Formula  Case  Method  Remark  Result
amorphous In-Ga-Zn-O (In:Ga:Zn = 3:2:1)  O atom (bonded to 1 In and 2 Ga; to 2 In and 2 Ga without the defect; 3.04 Å from the defect) at an O vacancy holding one H (charge -1; as H on metal; the missing O was bonded to 1 In, 1 Ga and 1 Zn; nearest metals In at 1.7 Å, Ga at 1.8 Å, Ga at 2.7 Å, Ga at 3.1 Å and In at 3.7 Å)  HSE06 on r2SCAN geometries  such values missed their lab check; a learned potential made the glass; metals trap two of the electrons, and in HSE06 such forms are almost never as stable as charge +1; includes a lasting rearrangement of the glass  electric quadrupole coupling constant C_Q of the O-17 nucleus 5.03 MHz
amorphous indium gallium oxide with an atomic In:Ga ratio of 1:1  O atom (bonded to 1 In and 2 Ga; to 1 In and 3 Ga without the defect; 1.51 Å from the defect) at an O vacancy (charge +2; the missing O was bonded to 1 In and 2 Ga; nearest metals Ga at 1.8 Å, Ga at 2.3 Å, In at 2.5 Å, In at 3.1 Å and In at 3.4 Å)  HSE06 on r2SCAN geometries  such values missed their lab check; a learned potential made the glass  electric quadrupole coupling constant C_Q of the O-17 nucleus 4.13 MHz
amorphous In-Zn oxide (In:Zn = 1:1)  O atom (bonded to 2 In and 3 Zn at 1.91 to 2.43 Å), defect-free, quenched sample 5  r2SCAN with semicore states  such values missed their lab check; a learned potential made the glass; the sign means little, as η is near 1  electric quadrupole coupling constant C_Q of the O-17 nucleus 1.61 MHz
amorphous indium zinc oxide with an atomic In:Zn ratio of 5:1  O atom (bonded to 3 In and 1 Zn; 2.40 Å from the defect) at interstitial H (charge +1; as a hydroxyl; nearest metals Zn at 2.3 Å, Zn at 2.3 Å, In at 2.5 Å, In at 2.6 Å and In at 2.7 Å)  HSE06 on r2SCAN geometries  such values missed their lab check; a learned potential made the glass  electric quadrupole coupling constant C_Q of the O-17 nucleus 1.19 MHz
amorphous In-Ga-Zn-O (In:Ga:Zn = 1:4:1)  O atom (bonded to 2 In and 2 Ga; 3.12 Å from the defect) at an O vacancy holding one H (charge -1; as H on metal; the missing O was bonded to 1 In, 1 Ga and 2 Zn; nearest metals Zn at 1.9 Å, Zn at 2.0 Å, Ga at 2.2 Å, In at 2.2 Å and Ga at 3.4 Å)  HSE06 on r2SCAN geometries  such values missed their lab check; a learned potential made the glass; metals trap two of the electrons, and in HSE06 such forms are almost never as stable as charge +1; includes a lasting rearrangement of the glass  electric quadrupole coupling constant C_Q of the O-17 nucleus 2.65 MHz
amorphous indium gallium oxide with an atomic In:Ga ratio of 2:1  O atom (bonded to 2 In and 1 Ga at 1.87 to 2.10 Å) (the higher in coupling of 2 such), defect-free, quenched sample 6  r2SCAN with semicore states  such values missed their lab check; a learned potential made the glass  electric quadrupole coupling constant C_Q of the O-17 nucleus 4.63 MHz
amorphous Ga2O3  O atom (neighbours Ga at 1.85 Å (which has 4 O), Ga at 1.85 Å (4 O), Ga at 1.94 Å (4 O); 2.19 Å from the defect) at an O vacancy holding one H (charge +1; as H on metal; the missing O was bonded to 3 Ga; nearest metals Ga at 1.8 Å, Ga at 2.2 Å, Ga at 2.3 Å, Ga at 3.1 Å and Ga at 3.6 Å)  HSE06 on r2SCAN geometries  such values missed their lab check; a learned potential made the glass  electric quadrupole coupling constant C_Q of the O-17 nucleus 6.46 MHz; electric field gradient asymmetry parameter 0.13
amorphous gallium zinc oxide with an atomic Ga:Zn ratio of 2:1  O atom (bonded to 2 Ga and 1 Zn; 3.40 Å from the defect) at interstitial H (charge +1; as a hydroxyl; nearest metals Ga at 2.4 Å, Ga at 2.5 Å, Zn at 2.5 Å, Ga at 2.6 Å and Ga at 3.4 Å)  LAK on r2SCAN geometries  such values missed their lab check; a learned potential made the glass; includes a lasting rearrangement of the glass  electric quadrupole coupling constant C_Q of the O-17 nucleus 4.61 MHz
amorphous In-Ga-Zn-O (In:Ga:Zn = 1:2:1)  O atom (bonded to 1 In, 2 Ga and 1 Zn at 1.90 to 2.39 Å), defect-free, quenched sample 6  LAK on r2SCAN geometries  such values missed their lab check; a learned potential made the glass  electric quadrupole coupling constant C_Q of the O-17 nucleus 2.30 MHz
amorphous gallium zinc oxide with an atomic Ga:Zn ratio of 5:1  O atom (bonded to 2 Ga and 1 Zn at 1.80 to 2.03 Å), defect-free, quenched sample 7  r2SCAN with semicore states  such values missed their lab check; a learned potential made the glass  electric quadrupole coupling constant C_Q of the O-17 nucleus 3.97 MHz
amorphous In-Ga-Zn-O (In:Ga:Zn = 2:1:2)  O atom (bonded to 1 In, 1 Ga and 1 Zn; 3.84 Å from the defect) at an O vacancy with one H 3.5 Å away (charge -1; as H on metal; the missing O was bonded to 1 In, 1 Ga and 1 Zn; the metals nearest to the vacant site are Zn at 1.7 Å, In at 1.9 Å, In at 2.4 Å, Zn at 3.3 Å and In at 3.4 Å)  HSE06 on r2SCAN geometries  such values missed their lab check; a learned potential made the glass; it may ionize in a larger cell; metals trap two of the electrons, and in HSE06 such forms are almost never as stable as charge +1  electric quadrupole coupling constant C_Q of the O-17 nucleus 5.56 MHz
amorphous indium zinc oxide with an atomic In:Zn ratio of 2:1  O atom (bonded to 4 In; 3.58 Å from the defect) at interstitial H (charge +1; as a hydroxyl; nearest metals In at 2.5 Å, In at 2.6 Å, Zn at 2.7 Å, In at 2.8 Å and Zn at 2.9 Å)  HSE06 on r2SCAN geometries  such values missed their lab check; a learned potential made the glass  electric quadrupole coupling constant C_Q of the O-17 nucleus 2.37 MHz
amorphous In-Ga-Zn-O (In:Ga:Zn = 2:3:1)  O atom (bonded to 1 In, 1 Ga and 2 Zn; 3.13 Å from the defect) at interstitial H (charge -1; as H on metal; nearest metals Zn at 1.6 Å, Zn at 1.8 Å, In at 2.6 Å, Ga at 3.1 Å and Ga at 3.4 Å)  HSE06 on r2SCAN geometries  such values missed their lab check; a learned potential made the glass; usually not the lowest form at this charge; includes a lasting rearrangement of the glass  electric quadrupole coupling constant C_Q of the O-17 nucleus 2.02 MHz
amorphous In-Ga oxide (In:Ga = 1:2)  O atom (bonded to 1 In and 2 Ga at 1.83 to 2.22 Å), defect-free, quenched sample 4  r2SCAN with semicore states  such values missed their lab check; a learned potential made the glass  electric quadrupole coupling constant C_Q of the O-17 nucleus 4.05 MHz
amorphous indium gallium oxide with an atomic In:Ga ratio of 3:1  O atom (bonded to 4 In; 3.56 Å from the defect) (the higher in coupling of 2 such) at an O vacancy (charge 0; the missing O was bonded to 2 In and 1 Ga; nearest metals In at 1.9 Å, In at 2.1 Å, Ga at 2.1 Å, In at 3.4 Å and In at 3.5 Å)  HSE06 on r2SCAN geometries  such values missed their lab check; a learned potential made the glass; it may ionize in a larger cell  electric quadrupole coupling constant C_Q of the O-17 nucleus -1.60 MHz
amorphous In-Ga-Zn-O (In:Ga:Zn = 1:1:4)  O atom (bonded to 2 In and 2 Zn at 1.97 to 2.25 Å), defect-free, quenched sample 6  LAK on r2SCAN geometries  such values missed their lab check; a learned potential made the glass  electric quadrupole coupling constant C_Q of the O-17 nucleus -2.25 MHz
amorphous Ga-Zn oxide (Ga:Zn = 1:5)  O atom (bonded to 1 Ga and 2 Zn; 1.73 Å from the defect) at interstitial H (charge -1; as a hydroxyl; nearest metals Zn at 2.3 Å, Zn at 2.3 Å, Ga at 2.4 Å, Zn at 2.4 Å and Zn at 2.6 Å)  HSE06 on r2SCAN geometries  such values missed their lab check; a learned potential made the glass; it may ionize in a larger cell; metals trap two of the electrons, and in HSE06 such forms are almost never as stable as charge +1  electric quadrupole coupling constant C_Q of the O-17 nucleus 4.29 MHz
amorphous In-Ga-Zn-O (In:Ga:Zn = 2:1:3)  O atom (bonded to 2 In and 2 Zn; 2.52 Å from the defect) at an O vacancy holding two H (charge 0; as two H on metals; the missing O was bonded to 3 In and 1 Zn; nearest metals In at 2.0 Å, Zn at 2.3 Å, In at 2.5 Å, In at 2.5 Å and Zn at 2.6 Å)  HSE06 on r2SCAN geometries  such values missed their lab check; a learned potential made the glass  electric quadrupole coupling constant C_Q of the O-17 nucleus -2.18 MHz
amorphous In-Ga-Zn-O (In:Ga:Zn = 1:1:2)  O atom (bonded to 4 Zn at 1.90 to 2.07 Å), defect-free, quenched sample 8  r2SCAN with semicore states  such values missed their lab check; a learned potential made the glass  electric quadrupole coupling constant C_Q of the O-17 nucleus 2.38 MHz
amorphous gallium zinc oxide with an atomic Ga:Zn ratio of 1:1  O atom (bonded to 1 Ga and 3 Zn; 3.48 Å from the defect) at interstitial H (charge +1; as a hydroxyl; nearest metals Zn at 2.3 Å, Zn at 2.3 Å, Ga at 2.4 Å, Zn at 2.5 Å and Ga at 3.0 Å)  r²SCAN  such values missed their lab check; a learned potential made the glass  electric quadrupole coupling constant C_Q of the O-17 nucleus 2.91 MHz; electric field gradient asymmetry parameter 0.16
amorphous indium zinc oxide with an atomic In:Zn ratio of 1:3  O atom (bonded to 4 Zn at 1.95 to 2.09 Å), defect-free, quenched sample 7  r2SCAN with semicore states  such values missed their lab check; a learned potential made the glass  electric quadrupole coupling constant C_Q of the O-17 nucleus 1.91 MHz
amorphous In-Ga-Zn-O (In:Ga:Zn = 3:1:2)  O atom (bonded to 2 In and 2 Ga; 3.34 Å from the defect) at an O vacancy with one H 3.6 Å away (charge -1; as H on metal; the missing O was bonded to 3 In and 1 Ga; the metals nearest to the vacant site are Zn at 1.5 Å, Ga at 1.6 Å, In at 2.5 Å, Zn at 2.8 Å and Zn at 3.5 Å)  r²SCAN  such values missed their lab check; a learned potential made the glass; it may ionize in a larger cell; metals trap two of the electrons, and in HSE06 such forms are almost never as stable as charge +1; the sign means little, as η is near 1  electric quadrupole coupling constant C_Q of the O-17 nucleus -1.21 MHz; electric field gradient asymmetry parameter 0.95
amorphous Ga-Zn oxide (Ga:Zn = 1:2)  O atom (bonded to 1 Ga and 2 Zn; 3.49 Å from the defect) at an O vacancy holding two H (charge 0; as two H on metals; the missing O was bonded to 1 Ga and 3 Zn; nearest metals Ga at 1.8 Å, Zn at 2.1 Å, Zn at 2.2 Å, Zn at 3.1 Å and Zn at 3.2 Å)  LAK on r2SCAN geometries  such values missed their lab check; a learned potential made the glass; includes a lasting rearrangement of the glass  electric quadrupole coupling constant C_Q of the O-17 nucleus 3.76 MHz
amorphous In$_{2}$O$_{3}$  O atom (bonded to 3 In; 3.58 Å from the defect) at interstitial H (charge -1; as a hydroxyl; nearest metals In at 2.5 Å, In at 2.6 Å, In at 2.8 Å, In at 2.9 Å and In at 3.3 Å)  LAK on r2SCAN geometries  such values missed their lab check; a learned potential made the glass; it may ionize in a larger cell; metals trap two of the electrons, and in HSE06 such forms are almost never as stable as charge +1  electric quadrupole coupling constant C_Q of the O-17 nucleus 4.23 MHz